r2SCAN on r2SCAN+rVV10 geometries gives 2H-MoSe2:Cl (P63/mmc, [Cl] = 5.0×10²⁰ cm⁻³, 1.56% of Se sites) (bulk van der Waals crystal, ordered neutral dopants, lattice fixed at undoped-host r2SCAN+rVV10 values, 3m site, without spin-orbit coupling) (remark: the same calculation in HSE06 missed its lab check; another form is close in energy, and other methods may prefer it) a computed change in E_g on adding as many electrons to the undoped host in jellium of -0.002 eV.